compound & system & theory & anion switching displacement relative to the cations (mean) [Å] & effective charge of an anion over its travel [e] \\
\hline
polar orthorhombic (Pca21) ZrO2 & (101) film at +2% biaxial strain, uniform polarization reversal with the polar and spacer layers swapping roles & r2SCAN+rVV10 & 0.528 & -1.95 \\
wurtzite GaN with Be on 16.7% of the cation sites and Hf on 16.7% of the cation sites & stress-free, one quasi-random Ga32Be8Hf8N48 cell, uniform polarization reversal through the layered hexagonal structure & r2SCAN+rVV10 & 1.187 & -2.96 \\
yttrium-doped HfO$_{2}$ in the polar Pca2_1 phase, Y on 6.25% of cation sites with compensating V_O on 1.56% of O sites & (001) film at -3% biaxial strain, one quasi-random Hf30Y2O63 cell, uniform polarization reversal with the polar and spacer layers swapping roles & r2SCAN+rVV10 & 0.576 & -2.05 \\